DFT results

[HSE06] 4H-SiC (space group P63mc), Be on Si's site next to vanadium (V, which isn't a vacancy) on Si's site, 4H polytype, charge -2, spin 1/2, on the hexagonal site of Si and the quasi-cubic site of Si, about Cs symmetry, nucleus: V with 4 C at 1.85 to 2.09 Å, part of the defect and with the most spin (remark: not checked against measurements): CQ(⁵¹V) = -5.36 MHz, nuclear quadrupole coupling asymmetry η = 0.52